| Crystal | Case | Theory | Remark | Work function with the adsorbate [eV] |
|---|---|---|---|---|
| adsorbate-free Mo (110) facet | reacted Br2 (split into 2 × Br (on Mo)), θ = 0.89 nm⁻² | r2SCAN on r2SCAN+rVV10 geometries | other products may be lower | 4.45 |
| bare Ru(0001) | intact adsorbed CH3F, coverage 0.99 per nm² | r2SCAN on r2SCAN+rVV10 geometries | - | 4.38 |